Simulation summary

We ran PET-OMAD-S (machine-learned potential) on the (110) PS3Tl surface (No. 71) (10.2 Å thin film) and found that its γ_surf is 0.06 J m-2.
We ran r²SCAN on CsRbNa4Ag6P4 (P2/m) and found that its density is 4.635 g cm⁻³, its average nearest-neighbour interatomic distance is 2.748 Å, its unit cell dimension a is 7.511 Å, its b lattice parameter is 5.775 Å, its c is 9.461 Å and its lattice angle β of the conventional cell is 109.3 degrees.